First-principles data

With r2SCAN ΔSCF, we obtain for a pair made of a F-for-O substitution and a Zr-for-Si substitution in alpha-quartz SiO2 (P3221, #154) (charge +1, atom: F with 1 Si at 1.59 Å, part of the defect) (remark: such values missed their lab check, which had only other elements) a F 1s core-level shift with respect to F_O in the +1 charge state of -3.25 eV, an initial-state contribution to the F 1s core-level shift relative to substitutional F on the O site in charge state +1 of -3.47 eV and a final-state component of the F 1s CLS (vs. F_O with q = +1) of 0.22 eV.
With r2SCAN ΔSCF on r2SCAN+rVV10 geometries, we obtain for an F atom (bonded to Hf of the surface; accepting an H bond from O) of reacted HF (split into F (on Hf) and H (on O)) on hydroxylated (-111) surface of monoclinic HfO2 with 2.3 terminal and 2.3 bridging OH groups per nm² (areal coverage of 0.76 per square nanometer) (remark: not checked against measurements; other products may be lower) a F 1s core-level shift (CLS) from the line of F bound to H in gas-phase HF of -4.84 eV, a F 1s initial-state shift vs. H-bound F in HF(g) of -1.20 eV and a final-state relaxation contribution to the F 1s chemical shift from fluorine bonded to hydrogen in the free HF molecule of -3.64 eV.
Calculations on an F atom (bonded to C, and to Al of the surface) of intact adsorbed CF3COOH on bare α-Al2O3(0001) (coverage 0.73 per nm²) with PBEsol ΔSCF on r2SCAN+rVV10 geometries (remark: not checked against measurements; at best metastable, as a reacted form is lower; a bond of the surface opens) yield a F 1s core-level shift (CLS) from the line of F bound to C in gas-phase CF3COOH of -1.32 eV.
With RPBE ΔSCF on r2SCAN+rVV10 geometries, we obtain for an F atom (bonded to Mo, and to Ru of the surface; one of 3 alike) of intact adsorbed MoF6 on Ru(0001) with a quarter monolayer of atomic oxygen adsorbed at hcp hollows in a (2×2) arrangement (areal coverage of 0.99 per square nanometer) (remark: not checked against measurements; partly dissociated, with a bond stretched by over 18%) a BE(F 1s) + Φ(adsorbate-free surface) − BE(F 1s, F bonded to Mo in MoF6 gas) of -4.46 eV.
Calculations on an F atom (in F3S; bonded to S; F-S 1.61 Å) of reacted SF6 (split into F3S (on Si) and 3 × F (on Si)) on bare Si(100) in the p(2×2) buckled-dimer reconstruction (areal coverage of 0.85 per square nanometer) with HSE06 ΔSCF on r2SCAN+rVV10 geometries (remark: not checked against measurements; other products may be lower; less sure, as electrons probably drifted into a level that the hole pulls down) yield a F 1s core-level shift (CLS) from the line of F bound to S in gas-phase SF6 of -3.59 eV.